[binary-encounter-Bethe (BEB) theory on G0W0 levels//ωB97X-D3(BJ)] gaseous HfCp2Cl, name: chlorobis(cyclopentadienyl)hafnium (remark: not checked against measurements): peak total electron-impact ionization cross section = 33.1 Å², electron energy at the peak of the ionization cross section = 68 eV
[ωB97M-V//ωB97X-D3(BJ)] reactant complex of the gas-phase abstraction Ir(EtCp)(CO)2 + OH → Ir(cyclo[C(CHCH3)CHCHCHCH])(CO)2 + H2O, multiplicity = 2 (remark: not checked against measurements): enthalpy at 298 K relative to the separated reactants = -64.7 kJ/mol